First-principles data

| Compound | Space group | System | Theory | Surface energy of the lowest termination of (111) [J/m²] |
|---|---|---|---|---|
| Cd₂Sb₂O₇ | Fd3̄m, #227 | face: (1 1 1) | r²SCAN | 1.13 |